Simulation summary

When Y2GeTe4 (No. 12) is calculated with r²SCAN+rVV10, the number of electrons in occupied 5p states per Te atom is 4.5 and the occupied Te 5p band center relative to the valence band maximum is -1.96 eV.
When Np2BrCl5 (No. 6) is calculated with r²SCAN+rVV10, the magnetization M is 0.00 μ_B/atom.